Computed values

1. Sr₂CaAl₉ intermetallic (space group R3̄m), V_{Al}[0] (site 1 of 3), 48-atom supercell: r2SCAN average DOS within approximately ±0.4 eV of the Fermi level 0.368 states/eV per atom
2. HfZrTi₂As₂ (hafnium zirconium titanium arsenide) (space group I4mm), Ti_{Zr}[0], 30-atom supercell: HSE06 average DOS within approximately ±0.4 eV of the Fermi level 0.423 states/eV per atom
3. TaW₄N₅ (tantalum tungsten nitride) (space group P6̄m2): HSE06 average DOS within approximately ±0.4 eV of the Fermi level 0.372 states/eV per atom
4. Ti₃B₂ (titanium boride) (space group P4/mbm): r2SCAN+rVV10 average DOS within approximately ±0.4 eV of the Fermi level 0.924 states/eV per atom
5. Ga₅Al₇ intermetallic (space group C2/m), V_{Al}[0] (next to 8 Al and 4 Ga), 36-atom supercell: LDA average DOS within approximately ±0.4 eV of the Fermi level 0.376 states/eV per atom
6. BaPd₃Ga₂ intermetallic (space group P6/mmm): PBEsol average DOS within approximately ±0.4 eV of the Fermi level 0.312 states/eV per atom
7. PtPd5 (space group P-6m2), Fe substituting for Pd (site 2 of 3), 1 in 45: r2SCAN average DOS within approximately ±0.4 eV of the Fermi level 1.420 states/eV per atom, spin polarization P close to the Fermi level -32.01 %, net spin magnetic moment per cell 23.48 μB, maximum atom-resolved spin moment 3.644 μB
8. Mg3Pd4As (space group C2/m): rMS-RPBEl average DOS within approximately ±0.4 eV of the Fermi level 0.342 states/eV per atom
9. PdAu₃Cu₂In₃ intermetallic (space group P6̄2m), V_{Cu}[0], 27-atom supercell: PBEsol average DOS within approximately ±0.4 eV of the Fermi level 0.341 states/eV per atom
10. La₃Pt₄ intermetallic (space group R3̄), Pd_{Pt} (site 2 of 3), 1/16 substitution: SOGGA average DOS within approximately ±0.4 eV of the Fermi level 0.505 states/eV per atom
11. Zr₄AuGa intermetallic (space group P4/mcc), Gaᵢ[0], 24-atom supercell: OFR2 average DOS within approximately ±0.4 eV of the Fermi level 1.010 states/eV per atom
12. NbV₄In intermetallic (space group F4̄3m): PBEsol average DOS within approximately ±0.4 eV of the Fermi level 1.232 states/eV per atom
13. PdAu2Sn2 (space group C2/c), neutral Au vacancy, 30-atom cell: PBEsol average DOS within approximately ±0.4 eV of the Fermi level 0.370 states/eV per atom
14. ScInSe₂ (scandium indium selenide) (space group R3m), P_{Se} (site 2 of 2), 1/14 substitution: PBEsol average DOS within approximately ±0.4 eV of the Fermi level 0.139 states/eV per atom
15. Sn₃PtS₅Te₃ (space group Cm), Bi_{Sn} (site 1 of 3), 1/6 substitution: HISS average DOS within approximately ±0.4 eV of the Fermi level 0.180 states/eV per atom
16. Cu₂SiTe₄ (space group I4̄2m), I_{Te}, with 12.5% iodine: MS-PBEl average DOS within approximately ±0.4 eV of the Fermi level 0.577 states/eV per atom
17. Ti₃C₂As (space group P6₃/mmc), B_{C}, 1/16 substitution: HSE06 average DOS within approximately ±0.4 eV of the Fermi level 0.358 states/eV per atom
18. In₄Se₃S₂ (space group C2/m), Sb_{Se} (5-fold site), with 11.1% antimony: LDA average DOS within approximately ±0.4 eV of the Fermi level 0.238 states/eV per atom
19. Nb₆WZn intermetallic (space group I4/mmm): MS-PBEl average DOS within approximately ±0.4 eV of the Fermi level 0.984 states/eV per atom
20. HfPt6Ag (space group P4/mmm), neutral Ag-on-Pt antisite (next to 2 Ag, 2 Hf and 8 Pt), 32-atom cell: AM05 average DOS within approximately ±0.4 eV of the Fermi level 0.749 states/eV per atom
21. Ta₂CN (space group P6̄m2), Ti_{Ta} (site 1 of 4), with 12.5% titanium: PBEsol+SOC average DOS within approximately ±0.4 eV of the Fermi level 0.531 states/eV per atom, net spin magnetic moment per cell 0.919 μB, maximum atom-resolved spin moment 0.557 μB, largest single-atom μ_orb (magnitude) 0.016 μB
22. CoNi₂Au₆Ga₆ intermetallic (space group R3): PBEsol average DOS within approximately ±0.4 eV of the Fermi level 0.501 states/eV per atom, excess enthalpy over a mechanical mixture of P3m1 CoAu₂Ga₂ and P3m1 NiAu₂Ga₂ -1.150 meV atom⁻¹
23. Sc₄As₃Se (space group Cmmm), Te_{Se}, 1/4 substitution: r2SCAN+D3(BJ)-ATM average DOS within approximately ±0.4 eV of the Fermi level 0.263 states/eV per atom
24. TiNb₃S₆ (titanium niobium sulfide) (space group P6₃22): r2SCAN average DOS within approximately ±0.4 eV of the Fermi level 0.298 states/eV per atom, spin polarization P close to the Fermi level 82.55 %, maximum atom-resolved spin moment 0.846 μB